DFT results

SevenNet-l3i5 (machine-learned potential) run on PdPtGeSi (space group Pmn21, orthorhombic) finished: bulk modulus = 135 GPa
PET-OMAD-S (machine-learned potential) run on In2GaNAs2 (space group Imm2) finished: bulk modulus = 73 GPa
PET-MAD-S 1.6 (machine-learned potential) run on Sc5YN6 (space group P2/m, monoclinic) finished: bulk modulus = 183 GPa
PET-OMat-S (machine-learned potential) run on Al2Ga2InAs5 (space group R3m, rhombohedral) finished: bulk modulus = 59 GPa
PET-MAD-S 1.6 (machine-learned potential) run on Sn2GeSi (space group P-4m2, tetragonal) finished: bulk modulus = 54 GPa
WC run on CdZn3O4 (space group P-43m, cubic) finished: bulk modulus = 158 GPa
PET-OMat-S+D3(BJ) (machine-learned potential) run on GeSSe (space group P3m1) finished: bulk modulus = 37 GPa
PET-OMat-S+D3(BJ) (machine-learned potential) run on Hf2ZrS2Se4 (space group P3m1) finished: bulk modulus = 41 GPa
PET-OMAD-S (machine-learned potential) run on SnSi2Ge3 (space group P3m1, trigonal) finished: bulk modulus = 64 GPa
PET-OMAD-S (machine-learned potential) run on In2GaAlSb4 (space group Cm) finished: bulk modulus = 45 GPa
DFT (PBEsol) run on SnZrHfGeO8 (space group Pm, monoclinic) finished: bulk modulus = 214 GPa
DFT-LDA run on ScInO3 (space group R3c) finished: bulk modulus = 189 GPa
PET-MAD-S 1.6 (machine-learned potential) run on Al3GaP4 (space group Pm) finished: bulk modulus = 81 GPa
SevenNet-l3i5 (machine-learned potential) run on Sb4S3Te3 (space group C2/m, monoclinic) finished: bulk modulus = 14 GPa
DFT (PBE) run on W2MoO9 (space group Cmmm, orthorhombic) finished: bulk modulus = 172 GPa
MACE-MPA-0 (machine-learned potential) run on calcium plumbate (space group Pbam, orthorhombic) finished: bulk modulus = 107 GPa
DFT (PBEsol) run on MnCo (space group P4/mmm) finished: bulk modulus = 284 GPa
PET-OMat-S (machine-learned potential) run on Al2NP (space group R-3m) finished: bulk modulus = 147 GPa
PBE+D4 run on In2TeSe (space group R3m) finished: bulk modulus = 26 GPa
PET-OMat-S (machine-learned potential) run on zinc-blende gallium antimonide finished: bulk modulus = 46 GPa; vs observed: bulk modulus 56.5 GPa
DFT (PBE) run on NbTaTe8 (space group P422, tetragonal) finished: bulk modulus = 34 GPa
PET-OMat-S (machine-learned potential) run on ZnSiPAs (space group Cc) finished: bulk modulus = 76 GPa
PET-OMAD-S+D3(BJ) (machine-learned potential) run on MoSeTe (space group P63mc, hexagonal) finished: bulk modulus = 84 GPa
DFT (PBEsol) run on Sn2S3Te (space group R-3m, rhombohedral) finished: bulk modulus = 37 GPa